Compound	System	Method	Remark	Activation energy relative to the initial point of the path [eV]	TS energy vs. separated reactants [eV]	Reverse barrier height with respect to the products in their adsorbed state [eV]	Overall reaction barrier, maximum energy rise from any state to a subsequent state, including product desorption [eV]
hydroxylated (101) surface of α-cristobalite SiO₂, 4.9 OH nm⁻², all single silanols	reaction Ga-O-H* + Hf(NMe2)4 → Ga-O-Hf(NMe2)3* + HNMe2 (next cycle's ligand exchange; following O-H* + GaMe3 → O-GaMe2* + CH4 and then O-GaMe2* + H2O → O-GaMe(OH)* + CH4 and then O-GaMe(OH)* + H2O → O-Ga(OH)2* + CH4; the grafted Ga is bonded to one O and one OH of the surface), lateral cell area of 1.63 nm²	rev-vdW-DF2//r2SCAN+rVV10	r2SCAN+rVV10 missed its lab check on barriers; a barrierless path may exist; a lower path may exist; other bonds change too	0.42	-1.45	1.28	1.57